Simulation summary

Ba3NiO4 (R-3c, #167), Sn dopant on a Ni site (Sn_Ni), substituted fraction x = 1/4 / HSE06 hybrid DFT (remark: doubtful: it includes the strain energy of another functional's geometry) / energy of substitution: 0.22 eV
Y2IrNi (Fm-3m), (110) surface, 7.1 Å film / r2SCAN meta-GGA / E_surf: 1.37 J m⁻²
Ba3Ge2Te6 (I4/mmm, #139), neutral Ba self-interstitial (Ba_i), vs. pure elements, 33 atoms/cell / DFT (PBEsol) / energy of formation: -2.10 eV
PtIn2 (Fm-3m), Sn substituting for Pt, 1 in 8 / r2SCAN meta-GGA / energy of substitution: 1.92 eV
PdPtSe2O6 (P-1, #2) / DFT-LDA (remark: doubtful: it includes the strain energy of another functional's geometry) / formation enthalpy: -0.80 eV per atom
Hf2Pt3Ni3 (P63/mmc, #194), Y dopant on a Hf site (Y_Hf) (site 2 of 2), substituted fraction x = 1/12 / r2SCAN meta-GGA / cell length a: 5.527 Å / cell length c: 8.866 Å / ⟨d⟩ from the doped site to its 12 NNs: 2.802 Å / change in average atomic volume: 0.654 %
MnPbTeO6 (P312, #149), neutral F in an interstitial position (F_i), 27 atoms per supercell / DFT (PBEsol) (remark: not the ground state) / M_tot per cell: 8 μB / largest atomic spin magnetic moment: 2.330 μB
Ag2Te3(001) surface (Immm, #71), film 5.0 angstroms in thickness / r²SCAN+SOC (remark: doubtful: it includes the strain energy of another functional's geometry) / E_surf: 0.25 J m⁻²